According to r2SCAN, interstitial C at the Σ9 (114)[1-10] symmetric tilt grain boundary in bcc W (one C atom per 0.21 nm² of boundary, pulled along its normal at 0 K with the lateral lattice held, 34-site bicrystal 4.5 Å across at its narrowest with boundaries 13 Å apart, strain counted from the clean bicrystal's length) has a distance between the C-W neighbours that the load stretches most (at the highest stress) of 2.68 Å, a radius of the largest void, to the nearest nucleus (at the highest stress) of 2.2 Å and a largest lateral slip between neighbouring atoms (at the highest stress) of 0.1 Å.